First-principles data

formula, system, theory, remark, log₁₀ of the forward rate constant kf (s⁻¹) at 200 °C, log₁₀ of the forward rate constant kf (s⁻¹) at 300 °C, log₁₀ of the forward rate constant kf (s⁻¹) at 400 °C
reaction Zn(C2H5)2* → Zn(C2H5)* + C2H5* on Ir(111) precovered with 3.1 acac per nm², "1.61 nm² cell, acac: acetylacetonate", harmonic transition-state theory on rev-vdW-DF2, "this method missed its lab check on clean surfaces' barriers; it may split as it lands; the layer has a lower arrangement that the search missed; the layer rearranges into a higher form than its reference, and a lower one may exist; the search may have missed a lower arrangement of the layer; getting through the layer probably has a higher barrier; may be too fast, as any rise to the separated fragments isn't counted", 5.2, 6.1, 6.7